First-principles data

orthorhombic KNa4I5 [No. 71]
functional: DFT-PBEsol
lowest optical-branch frequency at the BZ center (negative for an imaginary mode): 31.37 cm^-1
mean electronic dielectric constant ε∞: 3.358
directionally averaged long-wavelength refractive index: 1.833

tetragonal Nb4MoSi3 [No. 140]
functional: SevenNet-l3i5 (machine-learned potential)
lowest optical-branch frequency at the BZ center (negative for an imaginary mode): 97.45 cm^-1

triclinic C6H2B2Cl2O4 [No. 2], external pressure of 6 GPa
functional: HSE06+D3
lowest optical-branch frequency at the BZ center (negative for an imaginary mode): 103.6 cm^-1

Sr2RuSnO6 [P4/mmm]
functional: SevenNet-l3i5 (machine-learned potential)
lowest optical-branch frequency at the BZ center (negative for an imaginary mode): 33.01 cm^-1

cubic CO2 [No. 205], external pressure of 4 GPa
functional: HSE06+D3
lowest optical-branch frequency at the BZ center (negative for an imaginary mode): 92.22 cm^-1

monoclinic Ti3Pd2Ni2P4 [No. 6]
functional: MACE-MPA-0 (machine-learned potential)
lowest optical-branch frequency at the BZ center (negative for an imaginary mode): 93.65 cm^-1

orthorhombic SnPtS2Te2 [No. 44]
functional: PET-OMAD-S (machine-learned potential)
lowest optical-branch frequency at the BZ center (negative for an imaginary mode): 49.91 cm^-1

trigonal GaB2NP2 [No. 156]
functional: hybrid DFT (HSE06)
lowest optical-branch frequency at the BZ center (negative for an imaginary mode): 147.9 cm^-1

Lu4AsSb2Bi [P2/m]
functional: MACE-MPA-0 (machine-learned potential)
lowest optical-branch frequency at the BZ center (negative for an imaginary mode): 44.27 cm^-1

triclinic Al4BiAs2 [No. 1]
functional: PET-OMat-S (machine-learned potential)
lowest optical-branch frequency at the BZ center (negative for an imaginary mode): 29.84 cm^-1

Hf4Se3S [C2]
functional: DFT-PBEsol
lowest optical-branch frequency at the BZ center (negative for an imaginary mode): 105.1 cm^-1

orthorhombic Mg2CdSnSe4 [No. 25]
functional: MACE-MPA-0 (machine-learned potential)
lowest optical-branch frequency at the BZ center (negative for an imaginary mode): 38.08 cm^-1